Relaxed structures from a DFT study of Ru substituting for Al at the Σ7 (321)[-111] symmetric tilt grain boundary in CsCl-type NiAl

They can include metastable forms and reference structures, such as a clean host or a free molecule. Learned potentials proposed many of the starting structures, and made any amorphous part.

A periodic cell (Al101Ni102Ru), relaxed in r2SCAN with the first 30 atoms held:
204
Lattice="8.267 -6.1864 0 6.6136 6.1864 0 0 0 26.4882" pbc="T T T"
Ni 4.889 -1.065 0.619
Ni 9.85 -1.065 0.619
Al 2.415 -1.02 0.623
Al 7.375 -1.02 0.623
Al 12.336 -1.02 0.623
Ni 6.543 5.121 0.619
Al 7.396 -4.945 1.087
Al 4.09 1.241 1.087
Al 9.05 1.241 1.087
Ni 1.607 1.285 1.193
Ni 6.567 1.285 1.193
Ni 11.527 1.285 1.193
Al 2.444 1.019 24.663
Al 7.404 1.019 24.663
Al 12.364 1.019 24.663
Ni 3.351 -1.249 24.97
Al 5.839 -1.201 24.968
Ni 8.311 -1.249 24.97
Al 10.8 -1.201 24.968
Ni 13.272 -1.249 24.97
Al 7.493 4.985 24.968
Ni 8.145 -5.233 25.117
Ni 4.839 0.953 25.117
Ni 9.799 0.953 25.117
Ni 6.596 -3.211 26.038
Al 9.125 -3.242 26.006
Al 5.818 2.944 26.006
Al 10.779 2.944 26.006
Ni 3.29 2.975 26.038
Ni 8.25 2.975 26.038
Ni 6.429 -2.779 2.067
Ni 11.394 -2.779 2.076
Al 3.992 -2.742 2.136
Al 8.956 -2.741 2.139
Al 5.65 3.446 2.145
Ni 8.087 3.406 2.071
Al 0.763 -0.499 2.801
Ni 3.261 -0.468 2.774
Al 5.725 -0.494 2.796
Ni 8.222 -0.463 2.775
Al 10.684 -0.499 2.797
Ni 13.179 -0.468 2.776
Ni 8.137 -4.506 3.53
Ni 4.83 1.681 3.528
Ni 9.79 1.68 3.524
Al 2.361 1.675 3.556
Al 7.323 1.681 3.563
Al 12.283 1.678 3.552
Al 7.338 -2.274 4.313
Al 12.304 -2.277 4.337
Al 8.99 3.906 4.322
Ni 4.871 -2.28 4.353
Ni 9.834 -2.287 4.367
Ni 6.526 3.906 4.377
Ni 1.558 -0.075 5.082
Al 4.039 -0.074 5.091
Ni 6.521 -0.069 5.077
Al 9.002 -0.067 5.092
Ni 11.482 -0.067 5.064
Al 13.96 -0.072 5.097
Ni 6.519 -4.043 5.838
Ni 3.201 2.129 5.847
Al 8.993 -4.065 5.87
Al 5.683 2.133 5.866
Ni 8.167 2.142 5.872
Al 10.646 2.127 5.857
Ni 3.236 -1.862 6.618
Ni 8.194 -1.854 6.604
Al 5.708 -1.842 6.632
Al 10.673 -1.834 6.634
Ni 4.905 4.347 6.661
Al 7.363 4.35 6.656
Al 7.316 0.377 7.346
Al 12.277 0.382 7.33
Ni 8.137 -5.851 7.413
Al 2.361 0.369 7.352
Ni 4.827 0.35 7.388
Ni 9.778 0.366 7.4
Al 7.35 -3.603 8.129
Al 4.035 2.572 8.113
Ni 4.864 -3.574 8.195
Ni 9.833 -3.563 8.212
Ni 6.524 2.634 8.21
Al 9 2.584 8.154
Ni 6.605 -1.399 8.904
Ni 11.563 -1.402 8.876
Ni 8.245 4.794 8.941
Al 4.073 -1.375 8.957
Al 9.03 -1.383 8.951
Al 5.695 4.853 9.133
Al 8.973 -5.417 9.628
Al 5.661 0.717 9.637
Al 10.619 0.695 9.648
Ni 3.132 0.834 9.593
Ni 8.081 0.812 9.595
Ni 13.012 0.876 9.553
Ni 4.89 2.92 10.33
Ni 8.209 -3.164 10.404
Ni 9.866 3.039 10.399
Al 5.734 -3.005 10.489
Al 10.738 -2.911 10.545
Al 7.382 3.177 10.519
Al 2.564 -0.995 11.404
Al 7.502 -1.001 11.427
Ru 12.542 -0.977 11.476
Al 7.36 -5.055 11.693
Al 4.077 1.217 11.735
Al 9.025 1.224 11.721
Ni 1.626 1.313 11.705
Ni 6.56 1.286 11.732
Ni 11.485 1.32 11.698
Ni 5.108 -0.916 11.946
Ni 10.089 -0.888 12.06
Ni 6.911 5.307 12.058
Al 5.691 3.347 12.669
Ni 6.636 -2.987 12.791
Al 4.097 -2.916 12.761
Al 9.037 -2.928 12.754
Ni 8.281 3.211 12.833
Ni 11.534 -3.007 12.864
Al 12.444 0.947 13.81
Ni 8.319 -5.095 13.858
Al 2.52 0.997 13.857
Al 7.495 1.016 13.861
Ni 5.024 1.073 13.866
Ni 9.975 1.082 13.871
Al 5.833 -1.245 14.349
Ni 8.31 -1.283 14.44
Ni 13.256 -1.295 14.427
Al 10.795 -1.242 14.392
Al 7.486 4.941 14.398
Ni 3.353 -1.293 14.454
Ni 6.778 -3.429 15.298
Ni 3.471 2.756 15.349
Ni 8.44 2.77 15.335
Al 9.224 -3.442 15.379
Al 5.913 2.748 15.35
Al 10.881 2.741 15.376
Ni 1.697 0.478 16.034
Al 4.192 0.494 16.043
Ni 6.658 0.478 16.02
Al 9.151 0.497 16.048
Ni 11.616 0.492 16.023
Al 14.104 0.498 16.032
Al 2.584 -1.674 16.809
Ni 5.082 -1.682 16.775
Al 7.543 -1.681 16.79
Ni 10.038 -1.682 16.784
Al 12.504 -1.671 16.798
Ni 6.721 4.509 16.765
Al 5.879 -3.899 17.565
Ni 8.343 -3.899 17.606
Al 2.571 2.283 17.578
Ni 5.041 2.295 17.603
Al 7.526 2.288 17.568
Ni 9.997 2.292 17.609
Al 0.903 0.073 18.339
Ni 3.383 0.079 18.324
Al 5.865 0.08 18.335
Ni 8.337 0.078 18.317
Al 10.825 0.08 18.337
Ni 13.304 0.084 18.317
Al 4.22 -2.116 19.108
Ni 6.695 -2.127 19.098
Al 9.177 -2.116 19.108
Ni 11.654 -2.126 19.102
Al 5.873 4.073 19.104
Ni 8.354 4.054 19.113
Al 7.503 -4.338 19.881
Ni 9.972 -4.321 19.86
Al 9.157 1.845 19.882
Al 4.197 1.85 19.881
Ni 6.667 1.868 19.858
Ni 11.628 1.866 19.855
Al 2.587 -0.356 20.595
Al 7.546 -0.357 20.592
Al 12.508 -0.356 20.592
Ni 5.078 -0.343 20.643
Ni 10.041 -0.346 20.646
Ni 6.736 5.841 20.647
Al 5.868 -2.562 21.391
Ni 8.349 -2.602 21.437
Al 10.828 -2.563 21.393
Ni 5.042 3.586 21.433
Al 7.52 3.623 21.395
Ni 10.002 3.584 21.436
Ni 6.611 -4.761 22.156
Al 9.132 -4.794 22.216
Ni 3.306 1.424 22.16
Al 5.826 1.392 22.215
Ni 8.266 1.423 22.157
Al 10.786 1.391 22.215
Ni 1.836 -0.784 22.844
Ni 6.797 -0.785 22.843
Ni 11.757 -0.784 22.844
Al 4.258 -0.732 22.877
Al 9.218 -0.731 22.878
Al 5.911 5.457 22.878
Al 7.48 -3.13 23.73
Ni 4.995 -3.03 23.656
Ni 9.956 -3.031 23.659
Al 4.174 3.058 23.729
Al 9.134 3.056 23.73
Ni 6.649 3.156 23.658

A periodic cell (Al101Ni102Ru), relaxed in r2SCAN with the first 30 atoms held:
204
Lattice="8.267 -6.1864 0 6.6136 6.1864 0 0 0 26.4882" pbc="T T T"
Ni 4.889 -1.065 0.619
Ni 9.85 -1.065 0.619
Al 2.415 -1.02 0.623
Al 7.375 -1.02 0.623
Al 12.336 -1.02 0.623
Ni 6.543 5.121 0.619
Al 7.396 -4.945 1.087
Al 4.09 1.241 1.087
Al 9.05 1.241 1.087
Ni 1.607 1.285 1.193
Ni 6.567 1.285 1.193
Ni 11.527 1.285 1.193
Al 2.444 1.019 24.663
Al 7.404 1.019 24.663
Al 12.364 1.019 24.663
Ni 3.351 -1.249 24.97
Al 5.839 -1.201 24.968
Ni 8.311 -1.249 24.97
Al 10.8 -1.201 24.968
Ni 13.272 -1.249 24.97
Al 7.493 4.985 24.968
Ni 8.145 -5.233 25.117
Ni 4.839 0.953 25.117
Ni 9.799 0.953 25.117
Ni 6.596 -3.211 26.038
Al 9.125 -3.242 26.006
Al 5.818 2.944 26.006
Al 10.779 2.944 26.006
Ni 3.29 2.975 26.038
Ni 8.25 2.975 26.038
Ni 6.425 -2.783 2.072
Ni 11.383 -2.785 2.066
Al 3.989 -2.746 2.142
Al 8.946 -2.747 2.139
Al 5.64 3.441 2.138
Ni 8.078 3.404 2.072
Al 0.759 -0.501 2.8
Ni 3.255 -0.47 2.776
Al 5.719 -0.505 2.8
Ni 8.216 -0.474 2.779
Al 10.679 -0.503 2.798
Ni 13.176 -0.47 2.78
Ni 8.132 -4.512 3.536
Ni 4.824 1.671 3.528
Ni 9.781 1.672 3.531
Al 2.356 1.671 3.559
Al 7.315 1.67 3.559
Al 12.277 1.672 3.563
Al 7.328 -2.29 4.328
Al 12.287 -2.291 4.32
Al 8.98 3.899 4.324
Ni 4.863 -2.296 4.37
Ni 9.827 -2.298 4.359
Ni 6.513 3.893 4.362
Ni 1.553 -0.079 5.08
Al 4.028 -0.082 5.092
Ni 6.512 -0.087 5.081
Al 8.989 -0.085 5.098
Ni 11.473 -0.089 5.074
Al 13.95 -0.079 5.1
Ni 6.501 -4.057 5.873
Al 8.976 -4.067 5.873
Ni 3.19 2.127 5.864
Al 5.668 2.114 5.856
Ni 8.15 2.126 5.864
Al 10.627 2.109 5.858
Ni 3.22 -1.865 6.619
Ni 8.17 -1.86 6.626
Al 10.644 -1.853 6.643
Ni 4.87 4.314 6.616
Al 7.343 4.343 6.634
Al 5.692 -1.845 6.656
Al 12.255 0.347 7.349
Ni 8.11 -5.836 7.412
Ni 9.759 0.338 7.408
Al 2.338 0.361 7.364
Ni 4.8 0.355 7.387
Al 7.293 0.353 7.359
Ni 4.831 -3.601 8.167
Al 7.321 -3.616 8.165
Ni 9.798 -3.58 8.211
Al 4.006 2.561 8.161
Ni 6.495 2.605 8.174
Al 8.973 2.562 8.153
Ni 11.524 -1.432 8.926
Ni 8.216 4.761 8.908
Al 4.058 -1.394 8.967
Ni 6.564 -1.408 8.981
Al 9.008 -1.388 8.993
Al 5.703 4.793 8.978
Al 8.931 -5.451 9.648
Al 10.576 0.735 9.64
Ni 3.094 0.763 9.634
Al 5.608 0.769 9.615
Ni 8.036 0.793 9.608
Ni 12.997 0.764 9.599
Al 5.71 -3.129 10.434
Ni 8.197 -3.15 10.442
Ni 4.866 3.047 10.427
Ni 9.841 3.048 10.422
Al 10.654 -3.064 10.518
Al 7.342 3.121 10.483
Al 2.416 -1.012 11.396
Ni 4.977 -0.991 11.435
Al 12.359 -1.015 11.435
Al 7.435 -1.01 11.483
Al 7.327 -4.982 11.722
Ni 6.491 1.246 11.719
Al 8.991 1.21 11.731
Ni 11.467 1.263 11.739
Ni 1.555 1.238 11.757
Al 4.022 1.199 11.775
Ni 9.973 -0.955 11.886
Ni 6.643 5.22 11.86
Al 4.042 -2.871 12.744
Ni 6.517 -2.949 12.748
Al 8.97 -2.964 12.811
Al 5.674 3.241 12.779
Ni 8.23 3.228 12.784
Ni 11.493 -2.963 12.858
Ni 8.266 -5.225 13.834
Al 12.421 1.014 13.863
Ni 4.996 1.1 13.896
Al 7.46 1.086 13.862
Ni 9.96 1.083 13.863
Al 2.48 1.1 13.959
Ni 8.193 -1.167 14.248
Al 5.769 -1.199 14.281
Al 7.463 4.937 14.326
Al 10.695 -1.256 14.397
Ni 13.247 -1.253 14.443
Ni 3.323 -1.242 14.491
Ru 9.328 -3.363 15.219
Ni 6.786 -3.409 15.265
Ni 8.462 2.8 15.319
Ni 3.613 2.858 15.323
Al 5.968 2.771 15.397
Al 10.899 2.776 15.357
Ni 6.663 0.475 16.023
Al 9.152 0.506 16.028
Ni 11.617 0.499 16.027
Al 14.138 0.549 16.039
Ni 1.678 0.384 16.071
Al 4.191 0.521 16.058
Al 7.639 -1.695 16.684
Al 2.617 -1.674 16.831
Ni 5.123 -1.655 16.768
Al 12.549 -1.628 16.824
Ni 6.758 4.52 16.808
Ni 10.11 -1.615 16.881
Al 5.895 -3.877 17.544
Al 2.549 2.305 17.468
Ni 8.356 -3.881 17.578
Ni 5.057 2.318 17.609
Al 7.549 2.292 17.57
Ni 10.012 2.307 17.593
Ni 3.393 0.113 18.325
Al 5.88 0.095 18.328
Ni 8.344 0.075 18.295
Ni 13.325 0.116 18.325
Al 0.914 0.091 18.36
Al 10.844 0.112 18.359
Al 4.237 -2.096 19.097
Ni 6.72 -2.108 19.051
Al 9.192 -2.102 19.111
Ni 11.672 -2.122 19.104
Al 5.886 4.089 19.119
Ni 8.364 4.06 19.119
Ni 10.002 -4.301 19.83
Ni 6.68 1.876 19.849
Ni 11.643 1.889 19.845
Al 7.527 -4.31 19.863
Al 4.208 1.868 19.874
Al 9.168 1.852 19.875
Al 2.592 -0.343 20.595
Ni 5.079 -0.325 20.632
Al 7.552 -0.35 20.583
Al 12.514 -0.34 20.592
Ni 10.044 -0.332 20.659
Ni 6.737 5.859 20.655
Ni 8.358 -2.585 21.439
Al 5.88 -2.541 21.373
Al 10.833 -2.55 21.394
Ni 5.04 3.601 21.432
Al 7.525 3.636 21.397
Ni 10.011 3.595 21.426
Ni 6.623 -4.743 22.137
Ni 8.27 1.432 22.149
Al 9.144 -4.779 22.2
Ni 3.311 1.437 22.15
Al 5.831 1.403 22.206
Al 10.795 1.405 22.21
Ni 1.841 -0.77 22.847
Ni 6.798 -0.773 22.843
Ni 11.763 -0.768 22.848
Al 4.262 -0.72 22.874
Al 9.221 -0.718 22.883
Al 5.915 5.473 22.882
Ni 5.003 -3.022 23.648
Al 7.483 -3.127 23.727
Ni 9.958 -3.029 23.659
Al 4.175 3.061 23.728
Al 9.137 3.062 23.725
Ni 6.65 3.159 23.656

A periodic cell (Al101Ni102Ru), relaxed in r2SCAN with the first 30 atoms held:
204
Lattice="8.267 -6.1864 0 6.6136 6.1864 0 0 0 26.4882" pbc="T T T"
Ni 4.889 -1.065 0.619
Ni 9.85 -1.065 0.619
Al 2.415 -1.02 0.623
Al 7.375 -1.02 0.623
Al 12.336 -1.02 0.623
Ni 6.543 5.121 0.619
Al 7.396 -4.945 1.087
Al 4.09 1.241 1.087
Al 9.05 1.241 1.087
Ni 1.607 1.285 1.193
Ni 6.567 1.285 1.193
Ni 11.527 1.285 1.193
Al 2.444 1.019 24.663
Al 7.404 1.019 24.663
Al 12.364 1.019 24.663
Ni 3.351 -1.249 24.97
Al 5.839 -1.201 24.968
Ni 8.311 -1.249 24.97
Al 10.8 -1.201 24.968
Ni 13.272 -1.249 24.97
Al 7.493 4.985 24.968
Ni 8.145 -5.233 25.117
Ni 4.839 0.953 25.117
Ni 9.799 0.953 25.117
Ni 6.596 -3.211 26.038
Al 9.125 -3.242 26.006
Al 5.818 2.944 26.006
Al 10.779 2.944 26.006
Ni 3.29 2.975 26.038
Ni 8.25 2.975 26.038
Ni 6.435 -2.784 2.072
Ni 11.394 -2.784 2.069
Al 4 -2.748 2.138
Al 8.96 -2.746 2.139
Al 5.652 3.439 2.135
Ni 8.088 3.402 2.069
Al 0.772 -0.505 2.797
Ni 3.266 -0.475 2.774
Al 5.732 -0.507 2.797
Ni 8.226 -0.476 2.778
Al 10.691 -0.507 2.798
Ni 13.19 -0.475 2.775
Ni 8.149 -4.518 3.528
Ni 4.844 1.669 3.526
Ni 9.802 1.667 3.526
Al 2.375 1.667 3.554
Al 7.336 1.667 3.557
Al 12.295 1.666 3.557
Al 7.352 -2.295 4.322
Al 12.311 -2.294 4.316
Al 9.003 3.891 4.319
Ni 4.886 -2.303 4.361
Ni 9.85 -2.304 4.363
Ni 6.543 3.886 4.352
Ni 1.584 -0.089 5.076
Al 4.055 -0.089 5.082
Ni 6.54 -0.09 5.074
Al 9.017 -0.089 5.09
Ni 11.504 -0.095 5.074
Al 13.98 -0.086 5.091
Ni 6.534 -4.068 5.863
Al 9.009 -4.081 5.857
Ni 3.225 2.121 5.856
Al 5.705 2.112 5.855
Ni 8.18 2.124 5.868
Al 10.659 2.103 5.851
Ni 3.254 -1.875 6.611
Al 5.731 -1.859 6.635
Ni 8.216 -1.873 6.613
Al 10.687 -1.854 6.65
Ni 4.903 4.318 6.597
Al 7.38 4.333 6.633
Al 12.298 0.338 7.349
Ni 8.158 -5.849 7.401
Al 2.385 0.345 7.365
Ni 4.846 0.334 7.362
Al 7.341 0.344 7.352
Ni 9.799 0.342 7.39
Al 4.054 2.556 8.123
Ni 4.883 -3.61 8.163
Al 7.367 -3.643 8.153
Ni 9.834 -3.608 8.177
Ni 6.556 2.596 8.183
Al 9.016 2.559 8.16
Ni 6.614 -1.443 8.929
Ni 8.267 4.751 8.92
Al 4.11 -1.408 8.953
Al 9.073 -1.397 8.968
Ni 11.579 -1.421 8.974
Al 5.755 4.777 8.95
Al 8.989 -5.47 9.648
Al 5.678 0.734 9.581
Ni 13.057 0.738 9.608
Ni 3.177 0.76 9.639
Ni 8.111 0.767 9.607
Al 10.628 0.761 9.606
Ni 4.916 2.973 10.32
Al 5.764 -3.145 10.436
Ni 8.25 -3.138 10.414
Al 10.729 -3.126 10.441
Ni 9.891 3.054 10.427
Al 7.354 3.161 10.573
Al 2.532 -0.976 11.392
Ni 5.03 -0.986 11.41
Al 7.472 -1.014 11.395
Al 12.563 -1.107 11.523
Ni 10.061 -0.974 11.451
Al 7.399 -4.966 11.725
Ni 6.562 1.198 11.686
Al 9.05 1.209 11.735
Ni 11.534 1.194 11.728
Ni 1.608 1.28 11.747
Al 4.134 1.275 11.779
Ni 6.818 5.303 11.918
Al 4.167 -2.891 12.731
Al 9.067 -2.859 12.732
Ni 6.641 -2.933 12.759
Ni 11.506 -2.933 12.796
Ni 8.415 3.281 12.797
Ru 5.788 3.252 12.9
Ni 8.319 -5.097 13.873
Ni 4.968 0.945 13.911
Al 2.514 1.021 13.874
Al 7.437 1.128 13.854
Ni 9.96 1.126 13.872
Al 12.436 1.099 13.878
Al 5.805 -1.248 14.33
Al 10.713 -1.175 14.288
Al 7.401 4.935 14.323
Ni 3.337 -1.251 14.477
Ni 8.259 -1.232 14.453
Ni 13.14 -1.177 14.472
Ni 6.77 -3.364 15.312
Ni 3.441 2.824 15.293
Al 5.866 2.78 15.331
Ni 8.399 2.85 15.29
Al 9.202 -3.403 15.361
Al 10.837 2.79 15.383
Ni 1.643 0.489 16.026
Ni 6.622 0.493 16.028
Al 9.104 0.549 16.03
Ni 11.572 0.505 16.013
Al 14.072 0.535 16.046
Al 4.146 0.53 16.069
Ni 5.053 -1.651 16.796
Al 2.555 -1.649 16.818
Al 7.519 -1.643 16.808
Ni 10.004 -1.637 16.759
Al 12.469 -1.641 16.804
Ni 6.704 4.532 16.799
Al 7.505 2.316 17.548
Al 5.855 -3.875 17.561
Ni 8.325 -3.865 17.596
Al 2.547 2.32 17.551
Ni 5.021 2.332 17.581
Ni 9.982 2.307 17.613
Al 0.88 0.105 18.343
Ni 3.35 0.111 18.323
Al 5.84 0.112 18.341
Ni 8.32 0.112 18.311
Al 10.803 0.102 18.337
Ni 13.283 0.103 18.321
Al 4.198 -2.092 19.11
Ni 6.673 -2.103 19.1
Al 9.16 -2.089 19.1
Ni 11.635 -2.106 19.101
Al 5.851 4.093 19.111
Ni 8.327 4.077 19.115
Ni 9.964 -4.294 19.848
Ni 6.655 1.892 19.849
Al 7.491 -4.314 19.876
Al 4.185 1.874 19.872
Al 9.141 1.868 19.88
Ni 11.614 1.888 19.858
Al 2.57 -0.335 20.595
Ni 5.063 -0.323 20.647
Al 7.53 -0.337 20.591
Ni 10.021 -0.327 20.644
Al 12.489 -0.339 20.593
Ni 6.714 5.862 20.65
Ni 8.338 -2.583 21.434
Al 5.855 -2.542 21.393
Al 10.816 -2.544 21.392
Ni 5.031 3.602 21.442
Al 7.507 3.641 21.398
Ni 9.986 3.604 21.434
Ni 6.603 -4.747 22.146
Al 9.126 -4.779 22.209
Ni 3.3 1.441 22.151
Al 5.819 1.406 22.209
Ni 8.257 1.438 22.152
Al 10.777 1.406 22.211
Ni 1.831 -0.768 22.847
Ni 6.791 -0.77 22.847
Ni 11.751 -0.771 22.846
Al 4.253 -0.716 22.88
Al 9.212 -0.717 22.88
Al 5.905 5.473 22.883
Al 7.476 -3.124 23.728
Ni 4.992 -3.026 23.657
Ni 9.952 -3.026 23.658
Al 4.169 3.062 23.731
Al 9.129 3.062 23.729
Ni 6.645 3.159 23.66

A periodic cell (Al101Ni102Ru), relaxed in r2SCAN with the first 30 atoms held:
204
Lattice="8.267 -6.1864 0 6.6136 6.1864 0 0 0 26.4882" pbc="T T T"
Ni 4.889 -1.065 0.619
Ni 9.85 -1.065 0.619
Al 2.415 -1.02 0.623
Al 7.375 -1.02 0.623
Al 12.336 -1.02 0.623
Ni 6.543 5.121 0.619
Al 7.396 -4.945 1.087
Al 4.09 1.241 1.087
Al 9.05 1.241 1.087
Ni 1.607 1.285 1.193
Ni 6.567 1.285 1.193
Ni 11.527 1.285 1.193
Al 2.444 1.019 24.663
Al 7.404 1.019 24.663
Al 12.364 1.019 24.663
Ni 3.351 -1.249 24.97
Al 5.839 -1.201 24.968
Ni 8.311 -1.249 24.97
Al 10.8 -1.201 24.968
Ni 13.272 -1.249 24.97
Al 7.493 4.985 24.968
Ni 8.145 -5.233 25.117
Ni 4.839 0.953 25.117
Ni 9.799 0.953 25.117
Ni 6.596 -3.211 26.038
Al 9.125 -3.242 26.006
Al 5.818 2.944 26.006
Al 10.779 2.944 26.006
Ni 3.29 2.975 26.038
Ni 8.25 2.975 26.038
Ni 6.432 -2.78 2.068
Ni 11.39 -2.785 2.067
Al 3.995 -2.747 2.139
Al 8.954 -2.747 2.131
Al 5.649 3.438 2.139
Ni 8.085 3.401 2.075
Al 0.768 -0.508 2.795
Ni 3.263 -0.476 2.78
Al 5.727 -0.505 2.8
Ni 8.224 -0.472 2.772
Al 10.687 -0.504 2.791
Ni 13.185 -0.47 2.766
Ni 8.146 -4.514 3.523
Ni 4.834 1.67 3.534
Ni 9.796 1.667 3.53
Al 12.288 1.67 3.545
Al 2.374 1.668 3.559
Al 7.328 1.666 3.562
Al 7.349 -2.287 4.318
Ni 9.84 -2.293 4.343
Al 12.303 -2.294 4.319
Al 9 3.888 4.327
Ni 4.887 -2.303 4.362
Ni 6.527 3.882 4.367
Ni 1.574 -0.097 5.066
Al 4.054 -0.091 5.098
Ni 6.538 -0.094 5.08
Al 9.011 -0.089 5.092
Ni 11.486 -0.082 5.055
Al 13.964 -0.09 5.071
Ni 6.517 -4.058 5.835
Al 9.006 -4.074 5.833
Ni 3.23 2.117 5.873
Al 5.689 2.105 5.862
Ni 8.177 2.11 5.873
Al 10.651 2.106 5.866
Ni 3.249 -1.875 6.622
Ni 8.216 -1.871 6.623
Al 10.681 -1.86 6.614
Al 5.718 -1.847 6.643
Ni 4.905 4.314 6.612
Al 7.382 4.325 6.638
Ni 8.146 -5.838 7.333
Al 2.375 0.331 7.345
Al 12.295 0.374 7.325
Al 7.332 0.336 7.354
Ni 9.782 0.312 7.415
Ni 4.838 0.354 7.416
Al 7.342 -3.63 8.113
Ni 9.814 -3.644 8.119
Al 9.018 2.542 8.149
Ni 4.871 -3.572 8.194
Al 4.01 2.563 8.239
Ni 6.533 2.56 8.157
Ni 11.619 -1.374 8.808
Ni 6.638 -1.425 8.931
Al 5.782 4.799 8.913
Al 4.103 -1.386 8.986
Ni 8.277 4.746 8.954
Al 9.134 -1.483 9.061
Al 8.966 -5.419 9.567
Ni 8.119 0.708 9.605
Al 10.645 0.721 9.632
Ni 3.088 0.751 9.617
Ni 13.073 0.786 9.601
Al 5.668 0.729 9.653
Ni 8.132 -3.261 10.377
Al 7.462 3.014 10.423
Ni 9.911 3.015 10.417
Ni 5.071 3.089 10.405
Al 5.743 -3.055 10.498
Ru 10.695 -2.993 10.547
Al 12.289 -1.067 11.26
Ni 6.669 5.148 11.289
Al 2.526 -1.033 11.449
Al 7.512 -1.039 11.465
Ni 1.518 1.12 11.716
Al 9.056 1.197 11.736
Ni 6.57 1.254 11.745
Ni 11.536 1.259 11.743
Al 4.02 1.361 11.684
Al 7.356 -5.072 11.758
Ni 5.055 -0.875 11.827
Ni 10.076 -0.873 12.195
Al 9.133 -2.972 12.656
Al 5.806 3.352 12.732
Ni 6.656 -2.986 12.806
Al 4.121 -2.918 12.758
Ni 8.282 3.226 12.78
Ni 11.683 -2.873 12.951
Ni 5.009 1.108 13.828
Ni 8.322 -5.057 13.893
Al 7.507 1.029 13.866
Al 12.446 1.012 13.896
Al 2.537 1.068 13.858
Ni 9.991 1.093 13.893
Al 5.815 -1.213 14.307
Al 7.463 4.999 14.295
Ni 3.322 -1.263 14.399
Ni 8.299 -1.305 14.365
Ni 13.277 -1.272 14.544
Al 10.794 -1.213 14.48
Ni 6.769 -3.377 15.33
Ni 8.434 2.804 15.297
Al 9.219 -3.398 15.374
Ni 3.474 2.781 15.383
Al 5.906 2.766 15.364
Al 10.871 2.777 15.383
Ni 1.691 0.51 16.017
Al 4.184 0.512 16.023
Ni 6.64 0.495 16.008
Al 9.135 0.519 16.049
Ni 11.611 0.519 16.081
Al 14.106 0.532 16.06
Ni 10.017 -1.658 16.827
Al 12.496 -1.651 16.848
Al 2.575 -1.647 16.784
Ni 5.071 -1.649 16.769
Al 7.536 -1.643 16.79
Ni 6.728 4.531 16.766
Al 5.87 -3.862 17.581
Ni 8.338 -3.861 17.612
Al 2.558 2.302 17.59
Ni 5.027 2.306 17.606
Al 7.523 2.308 17.553
Ni 9.988 2.319 17.608
Al 0.898 0.1 18.334
Ni 3.378 0.094 18.31
Al 5.857 0.097 18.333
Ni 8.331 0.101 18.319
Ni 13.293 0.118 18.334
Al 10.812 0.106 18.364
Al 4.212 -2.094 19.106
Ni 6.692 -2.104 19.111
Al 9.168 -2.095 19.128
Ni 11.644 -2.109 19.128
Al 5.866 4.092 19.105
Ni 8.341 4.077 19.088
Ni 6.661 1.884 19.841
Al 7.5 -4.315 19.891
Ni 9.969 -4.306 19.865
Al 4.192 1.861 19.883
Al 9.15 1.868 19.881
Ni 11.624 1.891 19.87
Al 2.582 -0.346 20.589
Ni 5.075 -0.333 20.647
Al 7.541 -0.336 20.597
Al 12.503 -0.338 20.603
Ni 6.727 5.86 20.642
Ni 10.036 -0.327 20.662
Ni 8.344 -2.585 21.448
Al 10.823 -2.551 21.405
Al 5.865 -2.545 21.4
Ni 5.038 3.6 21.435
Al 7.517 3.638 21.385
Ni 10.001 3.598 21.438
Al 9.13 -4.786 22.218
Ni 6.61 -4.749 22.165
Ni 3.303 1.432 22.156
Al 5.825 1.405 22.208
Ni 8.265 1.438 22.156
Al 10.783 1.405 22.221
Ni 1.835 -0.778 22.842
Ni 6.795 -0.768 22.848
Ni 11.756 -0.772 22.85
Al 4.256 -0.719 22.88
Al 9.216 -0.716 22.886
Al 5.912 5.465 22.878
Al 7.478 -3.124 23.735
Ni 4.994 -3.026 23.661
Ni 9.953 -3.028 23.662
Al 4.173 3.06 23.73
Al 9.132 3.063 23.73
Ni 6.649 3.161 23.654
